* K$_{3}$ScZr$_{2}$S$_{6}$ (space group C2/m, #12): r2SCAN reflectance (450 nm) 25 %, reflectance (550 nm) 15 %, reflectance (633 nm) 12 %, reflectance (650 nm) 11 %
* Sr2Ni2AsP (space group P-6m2): r2SCAN reflectance (450 nm) 29 %, reflectance (550 nm) 49 %, reflectance (633 nm) 47 %, reflectance (650 nm) 48 %